At the r²SCAN+rVV10 level, Na2HfTe3 [No. 15] shows a theoretical lowest direct bandgap of 1.56 eV.
According to r2SCAN meta-GGA, Ta2W2Co2PbSn [No. 63] has a density of 12.95 g/cm3, an atomisation energy per atom of 5.94 eV atom⁻¹ and a D(EF) of 0.372 per eV per atom.
At the r2SCAN meta-GGA level, BaCu2Si [No. 59] shows an E_form of -0.3 eV atom⁻¹.
At the r2SCAN meta-GGA level, FeCoSi2 [No. 225] shows a bulk modulus K of 247 GPa.